With DFT (LDA), we obtain for Pd6Cu2AuZn3 (space group Cmmm) (remark: doubtful: it includes the strain energy of another functional's geometry) a ΔH_mix relative to Pd2AuZn (P4/mmm) and Pd2CuZn (P4/mmm) of 21.56 meV atom⁻¹.